First-principles data

optB88-vdW//r2SCAN+rVV10 gives the reaction [C3H5O]* + MoCl5 → Cl* + [C3H5O]MoCl4 at a full inhibitor layer of acetone (bound by acetone → C3H5O* + ½ H2; 4.7 per nm²) on bare W(110) slab (in-plane cell area 1.48 nm²) (remark: not checked against measurements) an energy change of reaction from isolated reactants to adsorbed products of -1.61 eV and an overall reaction energy, separated reactants to separated products of 0.10 eV.
optB88-vdW//r2SCAN+rVV10 predicts that the reaction Mo(cht)(CO)3 → C10H7MoO3* + H* (by C-H scission, on the surface's metal atoms; Mo(cht)(CO)3 = tricarbonyl(cycloheptatriene)molybdenum) at a full inhibitor layer of pyridine (bound by pyridine → C5H4N* + ½ H2; 4.5 per nm²), less one molecule per cell, on bare TiN(100) (1.78 nm² cell) (remark: not checked against measurements; a product has no bond to the surface, and might desorb) has an energy change of reaction from isolated reactants to adsorbed products of 0.31 eV.